CdCl6InK (P312), lattice parameters set to RbCdInCl6 values
functional: r²SCAN
remark: doubtful
directionally averaged hole effective mass (harmonic mean): 5.524 m_e